First-principles data

[HSE06-D3(BJ)//r2SCAN+rVV10] α-cristobalite SiO₂(101) surface with 4.9 single silanols/nm², etch step (*O)SiF3 + PF3(g) → *OPF2 + SiF4(g) (PF3 breaking the last Si-O back bond; once the site has reacted with 2 HF), simulation cell of 1.63 nm² (remark: not checked against measurements): ΔE (separated reactants → separated products) = 0.08 eV
[r2SCAN+rVV10//rev-vdW-DF2] reaction Ru(hfac)2(CO)* → Ru(hfac)(CO)* + hfac* on Ru(0001), hfac: hexafluoroacetylacetonate (remark: this method puts whole depositions too far uphill): ΔE_rxn (species adsorbed separately) = 0.18 eV